Calculated properties

At the DFT (PBEsol) level, Ba2Hf2O12Pb2TiZr in Fmmm, No. 69 shows a volume per atom of 13.7 A^3/atom.

At the DFT (PBEsol) level, ScSnGeSbSe5 in P3m1 shows a conduction-band effective mass of 0.53 m₀.

At the r2SCAN meta-GGA level, GeLi2PbS4 (100) in I-42m, No. 121 (t_film = 6.5 Å) shows an ionization potential of 6.57 eV.

According to MACE-MPA-0 (machine-learned potential), neutral Mg_Zn in Mg3O5Zn2 in R-3m, No. 166 (40-atom supercell, referenced to the pure elements) has an energy of formation of -2.86 eV.

At the PET-MAD-S 1.6 (machine-learned potential) level, WRuP2 in Pmn21 (remark: without LO-TO splitting) shows a top zone-centre optical mode of 397 cm^-1.

According to rigid-ion Morse (force field), MgNiO2 (11-20) in R-3m, No. 166 (t_film = 7.4 Å) has a surface energy σ of 2.04 J m⁻².

According to r2SCAN meta-GGA, Sc_Ti in rock-salt titanium(IV) carbide in Fm-3m, No. 225 (1 of 16 replaced) has an electronic DOS in a window of about ±0.4 eV centered on the Fermi energy of 0.146 states/eV per atom.

At the DFT (PBEsol) level, L11 CuPt (10-10) in R-3m, No. 166 (t_film = 5.4 Å) shows an average nearest-neighbor distance ⟨d_NN⟩ of 2.558 Å, a geometric slab thickness excluding atomic radii of 4.529 Å and a shortest interatomic distance of 2.507 Å.